Calculated properties

When the reaction O-Hf(NEtMe)2(OH)* + H2O → O-Hf(NEtMe)(OH)2* + HNEtMe (co-reactant's ligand exchange; following O-H* + Hf(NEtMe)4 → O-Hf(NEtMe)3* + HNEtMe and then O-Hf(NEtMe)3* + H2O → O-Hf(NEtMe)2(OH)* + HNEtMe; the grafted Hf is bonded to one O and one OH of the surface) on hydroxylated (101) surface of α-cristobalite SiO2, 4.9 OH nm⁻², all single silanols (1.63 nm² cell) is calculated with rev-vdW-DF2//r2SCAN+rVV10 (remark: not checked against measurements), the adsorption energy before reaction (negative if bound) is -0.80 eV, the reaction energy (from the separated reactants to the separated products) is -0.34 eV, the reaction energy (from the separated reactants to the separated products, at the best site found) is -0.57 eV, the reaction energy (from the separated reactants to the adsorbed products, before desorption) is -0.99 eV and the desorption energy of the gaseous product is 0.66 eV.